Computed values

We ran r²SCAN+rVV10 on rhombohedral KNdS2(10-14) on a monoclinic Ga2O3(100) substrate and found that its work of separation W_sep is 0.485 J/m^2, its minimum distance across the interface d_min is 2.44 Å and its interfacial dipole is -0.805 eV.

When hexagonal TaS2(0001) on an α-W(111) substrate is calculated with r²SCAN+rVV10, the work of separation W_sep is 2.51 J/m^2, the minimum distance across the interface d_min is 2.29 Å and the work function difference (TaS2 minus W) is 1.91 eV.

When orthorhombic Pd3B(001) on a cubic HfRu(110) substrate is calculated with r²SCAN+rVV10, the work of separation W_sep is 4.24 J/m^2, the minimum distance across the interface d_min is 2.05 Å and the work function difference (Pd3B minus HfRu) is 0.482 eV.

We ran r²SCAN+rVV10 on cubic NaCl(100) on a cubic Rb2Se(110) substrate and found that its work of separation W_sep is 0.298 J/m^2, its minimum distance across the interface d_min is 2.93 Å and its interfacial dipole is 0.439 eV.

We ran r²SCAN+rVV10 on orthorhombic PtGe2(110) on a tetragonal LaCuOS(001) substrate (remark: this method failed a lab check: work of separation) and found that its work of separation W_sep is 1.35 J/m^2.

When Pm-3m TbMg(110) on P4/mmm FePt(100), fit 4 is calculated with r²SCAN+rVV10, the work of separation W_sep is 4.41 J/m^2, the minimum distance across the interface d_min is 2.58 Å and the work function difference (TbMg minus FePt) is -1.06 eV.

We ran r²SCAN+rVV10 on F-43m InSb(111)A on R-3 La4Ti3O12(0001) and found that its work of separation W_sep is 0.812 J/m^2, its minimum distance across the interface d_min is 2.27 Å and its interfacial dipole is 1.29 eV.

We ran r²SCAN+rVV10 on I4/mmm TaNi2(110) on I4/mmm Pt2Si(112) and found that its work of separation W_sep is 3.87 J/m^2, its minimum distance across the interface d_min is 2.42 Å and its work function difference (TaNi2 minus Pt2Si) is -0.534 eV.

We ran r²SCAN+rVV10 on tetragonal ZrSiSe(001) on an orthorhombic V6Si5(010) substrate and found that its work of separation W_sep is 1.06 J/m^2, its minimum distance across the interface d_min is 2.46 Å and its work function difference (ZrSiSe minus V6Si5) is 0.654 eV.

We ran r²SCAN+rVV10 on rhombohedral BaTiO3(11-20) on a cubic GaP(110) substrate and found that its work of separation W_sep is 1.29 J/m^2, its minimum distance across the interface d_min is 1.97 Å and its interfacial dipole is -1.81 eV.

When hexagonal WS2(0001) on a rhombohedral LaAlO3(0001) substrate is calculated with r²SCAN+rVV10, the work of separation W_sep is 0.377 J/m^2, the minimum distance across the interface d_min is 2.99 Å and the interfacial dipole is 0.0307 eV.

We ran r²SCAN+rVV10 on hexagonal Ru(0001) on a cubic InP(110) substrate, lattice match 4 (remark: this method failed a lab check: work of separation) and found that its work of separation W_sep is 2.87 J/m^2.

We ran r²SCAN+rVV10 on Chevrel-phase Mo3Te4(01-12) on an orthorhombic NiGe(001) substrate and found that its work of separation W_sep is 0.929 J/m^2, its minimum distance across the interface d_min is 2.40 Å and its work function difference (Mo3Te4 minus NiGe) is 0.545 eV.

When tetragonal ZrSiSe(001) on a cubic ZrMo2(100) substrate is calculated with r²SCAN+rVV10, the work of separation W_sep is 1.90 J/m^2, the minimum distance across the interface d_min is 2.44 Å and the work function difference (ZrSiSe minus ZrMo2) is 1.07 eV.

We ran r²SCAN+rVV10 on tetragonal AlGaAs2(100) [zincblende (110)] on a cubic CsPbCl3(110) substrate, lattice match 2 and found that its work of separation W_sep is 0.591 J/m^2, its minimum distance across the interface d_min is 2.21 Å and its interfacial dipole is 0.482 eV.

We ran r²SCAN+rVV10 on Cmcm CaPtO3(110) on F-43m VFeSb(110) and found that its work of separation W_sep is 3.75 J/m^2, its minimum distance across the interface d_min is 1.72 Å and its interfacial dipole is 0.397 eV.

We ran r²SCAN+rVV10 on β-Mo2N(001) on a tetragonal CoPt(001) substrate and found that its work of separation W_sep is 3.59 J/m^2, its minimum distance across the interface d_min is 2.22 Å and its work function difference (Mo2N minus CoPt) is -0.764 eV.

When orthorhombic Y4C5(010) on a hexagonal Ru(0001) substrate, lattice match 2 is calculated with r²SCAN+rVV10, the work of separation W_sep is 3.96 J/m^2, the minimum distance across the interface d_min is 1.88 Å and the work function difference (Y4C5 minus Ru) is -2.23 eV.

We ran r²SCAN+rVV10 on tetragonal MgF2(100) on a cubic GaP(110) substrate and found that its work of separation W_sep is 0.496 J/m^2, its minimum distance across the interface d_min is 1.95 Å and its interfacial dipole is -0.535 eV.

We ran r²SCAN+rVV10 on Pm-3m BaNbO3(100) on Pnma SrRuO3(010) and found that its work of separation W_sep is 3.49 J/m^2, its minimum distance across the interface d_min is 2.19 Å and its work function difference (BaNbO3 minus SrRuO3) is -2.31 eV.

When cubic CdTe(110) on an antifluorite Na2O(111) substrate, lattice match 3 is calculated with r²SCAN+rVV10, the work of separation W_sep is 0.209 J/m^2, the minimum distance across the interface d_min is 3.16 Å and the interfacial dipole is 0.982 eV.

When cubic LuMg(110) on a perovskite NdGaO3(100) substrate is calculated with r²SCAN+rVV10 (remark: this method failed a lab check: work of separation), the work of separation W_sep is 2.78 J/m^2.

We ran r²SCAN+rVV10 on cubic AuZn(111) on a cubic LiZn(111) substrate and found that its work of separation W_sep is 2.72 J/m^2, its minimum distance across the interface d_min is 2.58 Å and its work function difference (AuZn minus LiZn) is 1.68 eV.

When hexagonal Cd(0001) on a monoclinic PbTi3O7(001) substrate is calculated with r²SCAN+rVV10 (remark: this method failed a lab check: work of separation), the work of separation W_sep is 0.568 J/m^2.